Computed values

Crystal & Space group & Method & Remark & Result \\
\hline
GaHfSe3 & R-3 & r2SCAN+D4 & - & volumetric mass density 6.46 g cm⁻³; E$_{compound}$ − E$_{competing}$ phases 122 meV per atom \\
Sr$_3$PtHf$_2$O$_9$ & Cmcm & HSE06 & - & computed smallest direct gap 2.70 eV \\
Zr$_{36}$O$_{37}$(100) slab & Amm2 & r2SCAN & - & E$_{surf}$ 1.70 J/m² \\
Hg2CdTe3 & Cc & r2SCAN+rVV10 & 100% if the elements aren't told apart & largest {hkl} Wulff area fraction 33 % \\